Calculations on an In atom (bonded to 5 O at 2.09 to 2.21 Å) in amorphous In-Ga-Zn oxide (In:Ga:Zn = 1:3:6) (defect-free, quenched sample 8) with HSE06 on r2SCAN geometries (remark: such values missed their lab check, which had only other elements; a learned potential made the glass; the sign means little, as η is near 1) yield a quadrupole coupling C_Q of ¹¹⁵In of -206 MHz.
Calculations on a surface Zr atom (bonded to 6 O, and to C of the adsorbate; 1.3 Å below the adsorbate-free surface's top heavy atom; one of 3 alike) beside intact adsorbed MgCp2 on bare monoclinic ZrO2(-111) (coverage 0.75 per nm²) with PBEsol ΔSCF on r2SCAN+rVV10 geometries (remark: its lab check passed, but had no case like this; partly dissociated, with a bond stretched by over 18%; its calibration, in a metal, may not carry over; less sure for a transition metal in a compound) yield a core-level Zr 3d5/2 binding energy (from the vacuum level of the adsorbate-free surface, calibrated to one measured line) of 186.43 eV.
Calculations on the gas-phase dissociation WOCl4(thf)⁻ → WOCl4⁻ + THF (thf: tetrahydrofuran) with ωB97M-V//ωB97X-D3(BJ) (remark: not checked against measurements) yield a dissociation energy at 0 K of 0.52 eV.
With HSE06, we obtain for interstitial Na in rhombohedral BaTiO3 (space group R3m) (remark: this charge state isn't settled) a distance from the Na atom to its nearest neighbour, O (charge +1) of 2.06 Å and a distance from the Na atom to its nearest neighbour, O (charge 0) of 2.08 Å.
With DD-r2SCAN, we obtain for a defect pair of substitutional C on the O site and substitutional La on the Hf site in m-hafnium oxide (on O bonded to 3 Hf at 2.08 Å on average, magnetization 2 μB per cell at charge +1 and 1 μB per cell at charge 0, not the lowest-energy form at charge 0) (remark: it has rearranged away from the named sites; one charge is never the lowest (negative U); the host also self-traps holes; such values missed their lab check) a vertical emission energy if radiative (hole capture at charge 0) of 2.28 eV and a vertical photoionization energy (hole release from charge +1) of 4.68 eV.
With ωB97X-D3(BJ), we obtain for the gas-phase oxidative addition Ir(C2H4)(acac) + CH3OH -> IrH(C2H4)(CH3O)(acac) (acac = acetylacetonate) (acac: acetylacetonate) an activation entropy at 298 K and 1 bar (from separated reactants, singlet path) of -178.0 J/(mol K) and a zero-point contribution to the activation enthalpy (from separated reactants, singlet path) of -3.2 kJ/mol.
Calculations on an In atom (bonded to 5 O; 3.61 Å from the defect) at an O vacancy (charge 0; the missing O was bonded to 3 Ga; nearest metals Ga at 1.5 Å, Ga at 1.6 Å, Ga at 2.4 Å, In at 3.4 Å and Ga at 3.4 Å) in a-In-Ga-O (cation ratio In:Ga = 1:1) with r2SCAN (remark: not checked against measurements; a learned potential made the glass; with the core hole its sign may differ) yield an initial-state In 1s binding-energy shift (relative to its element's mean in the defect-free film) of 0.05 eV and an initial-state In 1s binding-energy shift (relative to the same atom without the defect) of 0.12 eV.
With RPBE on r2SCAN+rVV10 geometries, we obtain for (001)-oriented polar orthorhombic Hf0.5Zr0.5O2 (space group Pca2_1) between short-circuited titanium-terminated TiN(111) electrodes (8 cation planes thick, ordered alloy, rock-salt TiN strained to fit the film, abrupt single-domain model, polarization counted from cubic fluorite, with Y in place of all the outermost cations and 1/2 O removed for each outermost cation at its top interface, at the bottom electrode) (remark: the same calculation in r2SCAN+rVV10 missed its lab check; includes any change in the interface's bonding) a change in the electron barrier on polarization switching (pointing away from the electrode minus toward it) of 0.42 eV.
Calculations on a C atom (in a molecule with no bond to the surface; bonded to 3 H and N; C-N 1.45 Å; one of 2 alike) of intact adsorbed Ta(NMe2)5 on bare NiAl(110) surface (surface coverage 1.08 nm⁻²) with r2SCAN on r2SCAN+rVV10 geometries yield a Bader charge of C (ground state) of 0.38 e.
With r2SCAN-D4/SMD//B3LYP-D4, we obtain for the conversion of HF and SiF3(SiF3) to SiHF3 and SiF4 in an aqueous medium (1 M undissociated species in pure water, implicit solvent only) (remark: checked against only a few measurements; the continuum hydrates HF too weakly) a Gibbs energy of reaction at 25 °C of -165.8 kJ/mol.
With r2SCAN+rVV10, we obtain for wurtzite Al0.75Sc0.25N with O on 6.25% of the anion sites and compensating vacancies on 2.08% of the cation sites ((0001) film at 0% biaxial strain, one quasi-random Al35Sc12N45O3 cell, uniform polarization reversal through the layered hexagonal structure) (remark: this method missed its lab check; real films switch at far lower fields) an intrinsic coercive field from the path's steepest slope (forward) of 28.1 MV/cm and an intrinsic coercive field from the path's steepest slope (backward) of 26.7 MV/cm.
With r2SCAN-D4//ωB97X-D3(BJ), we obtain for the gas-phase dissociative electron attachment e⁻ + V(NtBu)F3 → V(NtBu)F2 + F⁻ (remark: not checked against measurements; the double hybrid and the other functionals disagree) a thermochemical threshold energy at 0 K of 2.14 eV.
With rev-vdW-DF2, we obtain for NH3* + Cl* -> NH2* + HCl* on Al/Cu-terminated θ CuAl2 (101) (remark: this method missed its lab check) an activation barrier from the separately adsorbed reactants of 1.42 eV.
With HSE06+D3(BJ)//r2SCAN+rVV10, we obtain for Ta_6 cluster supported on a MoSe2 monolayer (before reaction with the surface) (remark: the same calculation in r2SCAN+rVV10 missed its lab check; rests on an intact structure that is metastable against reacting with the surface; the flat form isn't level) an energy of the heaped or upright form less the flat-lying form of -3.49 eV.
Calculations on an O atom (neighbours Ga at 1.81 Å (which has 4 O), Zn at 1.87 Å (3 O), Zn at 1.93 Å (4 O); 3.08 Å from the defect) at an O vacancy (charge +2; the missing O was bonded to 3 Ga; nearest metals Ga at 1.8 Å, Ga at 2.2 Å, Ga at 2.5 Å, Zn at 2.9 Å and Zn at 3.8 Å) in a-Ga-Zn-O (cation ratio Ga:Zn = 1:1) (broadened by 1 eV, energy scale aligned to the experimental peak of ZnO) with r2SCAN with a full core hole (remark: not checked against measurements; a learned potential made the glass; includes a lasting rearrangement of the glass) yield a peak cross-section of the O K-edge absorption (1st of 3 peaks) of 0.99 Mb, a peak cross-section of the O K-edge absorption (2nd of 3 peaks) of 1.05 Mb and a peak cross-section of the O K-edge absorption (3rd of 3 peaks) of 0.50 Mb.
With ωB97M(2) with measured sublimation enthalpies, we obtain for the reaction Ti(CH3CH(CH3)O)4(g) → Ti(s) + 3 CH3C(CH3)O(g) + CH3CH2CH3(g) + H2O(g) (remark: the same calculation in ωB97M-V missed its lab check) a reaction enthalpy at 298 K of 5.06 eV.
With RPBE//rev-vdW-DF2, we obtain for the reaction CH3OH* → CH3* + OH* on Ir(211) precovered with 1.6 (EtCp) per nm² (1.82 nm² cell) (remark: not checked against measurements) a reaction energy (each species adsorbed separately) of -1.04 eV.
With ωB97M-V/SMD//B3LYP-D4, we obtain for the aqueous reaction in which the HO2⁻ anion oxidizes the germanium–tin bond of the GeSn model cluster GeF3-SnH3 (explicit solvation by 3 extra waters, 1 molar etchant, oxidation in more than one elementary step) (remark: this method missed its lab check) an electronic energy of the fourth intermediate relative to the separated reactants (with the bond broken and nothing in its place) of -116.4 kJ/mol and an electronic energy of the product complex relative to the separated reactants of -492.0 kJ/mol.
Calculations on molybdenum-doped GeO2 in the rutile (P42/mnm) structure (Mo on 4.17% of Ge sites, 1.5×10²¹ Mo atoms per cm³) (periodically doped with neutral impurities, r2SCAN cell parameters from before doping, excluding SOC) with r2SCAN (remark: not checked against measurements) yield a mean energy of the second-lowest minority-spin Mo d level in the conduction band (above the valence band edge) of 4.16 eV, a bottom of the second-lowest minority-spin Mo d level in the conduction band (above the valence band edge) of 4.08 eV, a top of the second-lowest minority-spin Mo d level in the conduction band (above the valence band edge) of 4.33 eV, a filling of the second-lowest minority-spin Mo d level in the conduction band of 0.0 % and a share on Mo of the second-lowest minority-spin Mo d level in the conduction band of 66 %.
Calculations on SiH2I2 adsorbed on Si-terminated tetragonal WSi2(112) precovered with 4.0 N(CH3)2 per nm² (slab cell with a surface area of 1.24 nm²) with rev-vdW-DF2 yield a I-Si bond length within the adsorbate of 2.45 Å and a Si-H bond length within the adsorbate of 1.49 Å.
Calculations on Si–O bond scission by H3PO4(aq) at Si(OH)2-O in the Si(OH)2O(SiH2O) ring model of strained SiO2 (3 additional explicit water molecules, 1 M etchant, associative mechanism) with ωB97M-V/C-PCM//B3LYP-D4 (remark: this method missed its lab check) yield a Gibbs energy of the intermediate relative to the separated reactants (adduct, 25 °C) of -12.1 kJ/mol.
Calculations on a Si vacancy near the interface of Si4O5N2 on Si(001) (3.3 Å into the Si from interface 2, at a site bonded to 4 Si) with HISS (remark: one site in one model; one charge is only metastable; includes a wider rearrangement of the stack; the carrier is trapped on other atoms nearby; its rebonding leaves an atom further out short of a bond; not converged with the cell's size; a broken-symmetry spin state; the same calculation in HSE06 missed its lab check) yield a transition level above valence band of Si (0/-1) of 1.43 eV, a transition level above valence band of Si (0/-2) of 1.50 eV and a transition level above valence band of Si (-1/-2) of 1.57 eV.
With ωB97M-V//ωB97X-D3(BJ), we obtain for the gas-phase ion-pair formation e⁻ + As(OH)(OiPr)2 → As(OiPr)2⁺ + OH⁻ + e⁻ (remark: not checked against measurements) a thermochemical threshold energy at 0 K of 8.76 eV.
With r2SCAN-D4//ωB97X-D3(BJ), we obtain for the gas-phase dissociative electron attachment e⁻ + YCl3(NMe3) → YCl2(NMe3)⁻ + Cl (remark: not checked against measurements) a thermochemical threshold energy at 0 K of 5.37 eV.